* CdHgTe4Zn2 in Cm, No. 8, +1% (001) biaxial strain: r2SCAN mean atomic volume 32.2 Å³/atom